Crystal	Space group	Theory	Result
Pt₂SnSe₆	No. 12	r²SCAN+rVV10	exfoliation energy 20.6 meV/Å²; exfoliation energy 83 meV/atom; layer ionisation energy 5.74 eV
PaOBr₂	No. 160	r²SCAN+rVV10	exfoliation energy 15.3 meV/Å²; exfoliation energy 49 meV/atom; layer work function 4.83 eV; layer net moment 1 μB per formula unit